First-principles data

Calculations on the oxygen vacancy near the interface of nitridation-treated SiO2 on the polar surfaces of 4H-SiC (5.5 Å into the amorphous SiO2 from interface 1, the Si face, (0001), of 4H-SiC against nitrided SiO2, at a site bonded to 2 Si) with TASK (remark: one site in one model; one charge is only metastable; not converged with the cell's size; the same calculation in HSE06 missed its lab check) yield a +2/0 trap level above the valence band edge of 4H-SiC of -0.24 eV and a +1/0 trap level above the valence band edge of 4H-SiC of -1.05 eV.